Simulation summary

SrLaCu in No. 63; r²SCAN; lowest Γ-point phonon frequency excluding acoustic modes (imaginary reported as negative) 35.74 1/cm
ordered ZnSe₀.₈Te₀.₂ in No. 160; r²SCAN; lowest Γ-point phonon frequency excluding acoustic modes (imaginary reported as negative) 34.84 1/cm; orientation-averaged phonon thermal conductivity at 300 K 11.78 W/m·K; lattice thermal conductivity κ_⊥ (normal to c) at 300 K 12.98 W/m·K; Tr(κ_L)/3 at 300 K with zero isotopic mass variance 12.39 W/m·K